Crystal & Case & Theory & Remark & Result \\
\hline
a-InGaZnO4 (low density, 5.24 g/cc) & O atom (bonded to 2 In and 1 Ga at 1.89 to 2.21 Å), melt-quench model no. 2, without defects & HSE06 on r2SCAN geometries & such values missed their lab check; a learned potential made the glass & ¹⁷O QCC (C_Q) 6.59 MHz \\
amorphous multicomponent oxide with In, Ga and Zn cations in a mole ratio of 3:1:2 & O atom (bonded to 1 Ga and 3 Zn; 3.57 Å from the defect) at interstitial H (charge -1; as a hydroxyl; nearest metals In at 2.7 Å, In at 2.8 Å, In at 2.8 Å, Ga at 2.9 Å and Zn at 3.3 Å) & HSE06 on r2SCAN geometries & such values missed their lab check; a learned potential made the glass; it may ionize in a larger cell; metals trap two of the electrons, and in HSE06 such forms are almost never as stable as charge +1 & ¹⁷O QCC (C_Q) -2.55 MHz \\
amorphous In-Ga-Zn oxide (In:Ga:Zn = 2:1:1) & O atom (bonded to 2 In, 1 Ga and 1 Zn; 3.28 Å from the defect) at an O vacancy (charge +2; the missing O was bonded to 2 In, 1 Ga and 1 Zn; nearest metals Zn at 2.2 Å, Ga at 2.4 Å, In at 2.4 Å, In at 2.6 Å and Zn at 3.5 Å) & HSE06 on r2SCAN geometries & such values missed their lab check; a learned potential made the glass & ¹⁷O QCC (C_Q) 4.37 MHz \\
amorphous indium gallium oxide with an atomic In:Ga ratio of 3:1 & O atom (bonded to 2 In and 1 Ga at 1.80 to 2.34 Å), melt-quench model no. 3, without defects & r2SCAN meta-GGA & such values missed their lab check; a learned potential made the glass & ¹⁷O QCC (C_Q) 5.94 MHz; quadrupolar asymmetry parameter ηQ 0.80 \\